Computed values

TiNb7 [I4/mmm], W substituting for Nb (site 1 of 3), 1 in 28 by r²SCAN → substitutional energy -0.08 eV